Q: What does HSE06 hybrid DFT give for an O vacancy with added NH near the interface of amorphous HfO2 on amorphous SiO2 (0.3 Å into the amorphous HfO2 from interface 1) (remark: one site in one model; this method missed its lab check)?
A: The isotropic N-14 hyperfine coupling of the atom with the most spin (charge state +1) is 29.2 MHz.

Q: What does HSE06 hybrid DFT give for V_Al near the interfaces of SiO2 on polar-terminated Al0.25Ga0.75N (0.6 Å into the Al0.25Ga0.75N from interface 1, the metal face, (0001), of Al0.25Ga0.75N against SiO2, at a site bonded to 3 N + 1 O) (remark: one site in one model; this method missed its lab check)?
A: The isotropic N-14 hyperfine coupling of the atom with the most spin (charge state -1) is 16.2 MHz.

Task: estimate the HSE06 hybrid DFT result for interstitial O near the interface of SiO2 on the polar faces of GaN (0.2 Å into the GaN from interface 1, the Ga face, (0001), of GaN against SiO2, bonded to 4 Ga at charge +2, bonded to 3 Ga at charge -2) (remark: one site in one model; its depth differs with its charge; this method missed its lab check).
Answer: isotropic N-14 hyperfine coupling of the atom with the most spin (charge state -1) 37.4 MHz

Task: estimate the HSE06 hybrid DFT result for an Al vacancy in the interfacial region of pseudomorphic Al0.25Ga0.75N on GaN(0001) (4.2 Å into the Al0.25Ga0.75N from interface 1, the Ga face, (0001), of GaN against Al0.25Ga0.75N, at a site bonded to 4 N) (remark: one site in one model; the defect moves or rebonds away from this site; this method missed its lab check).
Answer: isotropic N-14 hyperfine coupling of the atom with the most spin (charge state +2) 66.0 MHz